Computed values

* Ru₂TaTi (Cmmm, No. 65): SCAN+rVV10 near-Fermi-level density of states (DOS, window half-width ≈ 0.4 eV) 0.973 states/eV per atom
* K3Cu2F7 (I4/mmm): GGA-PBEsol near-Fermi-level density of states (DOS, window half-width ≈ 0.4 eV) 0.264 states/eV per atom, spin polarization around the Fermi energy -33.26 %, maximum site-projected spin moment 0.693 Bohr magnetons
* ZrHf₃C₂N₂ (R3m, No. 160), O-for-C substitution (next to 3 Hf and 3 Zr), 1-in-8 replacement: r2SCAN+D3(BJ) near-Fermi-level density of states (DOS, window half-width ≈ 0.4 eV) 0.243 states/eV per atom
* AgZn7Ga4 (P-3m1): r2SCAN+SOC near-Fermi-level density of states (DOS, window half-width ≈ 0.4 eV) 0.257 states/eV per atom